DFT results

orthorhombic calcium titanium oxide [Pnma, No. 62], (100)-oriented surface / band alignment (HSE06, as a correction to r²SCAN+rVV10) (remark: about 0.3 eV more on a face of like energy) / HSE06 limiting injection barrier from Si 0.73 eV / ΔEc relative to Si (HSE06, lowest-energy surface) 0.73 eV
spinel tin(IV) nitride, (100)-oriented surface / band alignment (HSE06, as a correction to r²SCAN+rVV10) (remark: about 0.6 eV less on a face of like energy) / HSE06 limiting injection barrier from Si -0.15 eV / ΔEc relative to Si (HSE06, lowest-energy surface) -0.15 eV